Calculated properties

1. tetragonal CaCdF<sub>4</sub> (P4/mmm): r²SCAN high-frequency relative permittivity 2.41